Simulation summary

We ran r²SCAN+D3(BJ)-ATM on a neutral Au vacancy in BaAu3Bi3 in P63/m (28-atom cell) and found that its density of states within about 0.4 eV of the Fermi energy is 0.385 states/eV per atom.
We ran SG4 on Ge1 Pb3 Te12 in I4/mmm, #139 and found that its V/N is 30.9 Å^3/atom.